Calculated properties

| crystal | symmetry | functional | D(E_F) [per eV per atom] |
|---|---|---|---|
| Hf-Zr-Fe compound HfZr2Fe9 | R-3m, #166 | DFT (r2SCAN) | 0.40 |
| SrY2Ge2 (strontium yttrium germanide) | P4/mbm, #127 | DFT (r2SCAN) | 0.34 |